DFT results

Rb$_{2}$U$_{3}$OsO$_{12}$ (rubidium uranium osmium oxide) in C2/m was studied in DFT (r2SCAN), where its net moment equals 0.00 μB/atom.

Within hybrid DFT (HSE06), In$_{5}$S$_{5}$Br in Pmn2$_{1}$ is found to have a theoretical least direct gap of 1.87 eV and a theoretical band gap with spin-orbit coupling of 1.75 eV.

Within DFT (r2SCAN), intermetallic La$_{5}$Ag$_{4}$Zn in P4/mmm is found to have a nearest neighbours (La–Zn) of 3.24 Å and a nearest neighbours (La–Ag) of 3.30 Å.

Within DFT (r2SCAN), intermetallic Zr$_{5}$Mn in Cmmm is found to have a shear modulus of 46.5 GPa, a Young's modulus of 122 GPa, a Poisson ratio of 0.31, a density of 6.72 g/cm³, a hydrostatic bulk modulus of 106 GPa and a universal anisotropy index of 0.30.